{"compound": "low-density a-InGaZnO4 (ρ = 5.24 g/cm³)", "system": "O atom (bonded to 3 In and 1 Zn at 1.94 to 2.44 Å), non-defective cell, melt-quench realization 4", "method": "LAK on r2SCAN geometries", "remark": "such values missed their lab check; a learned potential made the glass; the sign means little, as η is near 1", "quadrupole coupling C_Q of ¹⁷O [MHz]": 1.95}